First-principles data

With DFT (r2SCAN), we obtain for CaLaH5 (R3m) a net magnetization of 0.0 μB/atom.